Q: What does WC give for tetragonal Ba-Au-Zn compound BaAu2Zn2 [I4/mmm] (remark: doubtful: it includes the strain energy of another functional's geometry)?
A: The heat of formation is -0.49 eV atom⁻¹.

Q: What does r²SCAN+rVV10 give for cubic Sc3FeO (scandium iron oxide) [Pm-3m]?
A: The heat of formation is -1.29 eV atom⁻¹.

Task: estimate the HSE06 result for orthorhombic Ta-Ti-Mo-Co compound TaTi2MoCo2 [Fmm2].
Answer: heat of formation 0.01 eV atom⁻¹

Q: What does WC give for orthorhombic KRb3Cl4F4 [Amm2] (remark: doubtful: it includes the strain energy of another functional's geometry)?
A: The heat of formation is -1.85 eV atom⁻¹.